{"compound": "h-Al2Ti", "system": "shear strain of +6.75% between the [001] and [010] directions", "method": "PBEsol", "computed E_gap [eV]": 0.0}
{"compound": "NiAs-type NbS", "system": "uniaxial [1-100] strain of -3%", "method": "HSE06", "N(E) within ~0.2 eV of E_F [states/eV per atom]": 0.534, "mean Fermi velocity ⟨v_F⟩ [10⁵ m/s]": 6.696, "energy difference ΔE with respect to the unstrained lattice [meV atom⁻¹]": 7.643, "uniaxial stress (+ tensile, − compressive) [GPa]": -5.841}
{"compound": "rhombohedral MnNiTe", "space_group": "R3m, no. 160", "method": "OFR2", "largest local magnetic moment (spin contribution) [μ_B]": 3.972}
{"compound": "Co3Ni3Pd2", "space_group": "Pmmm", "method": "HSE12s", "net spin moment [μB per atom]": 1.3}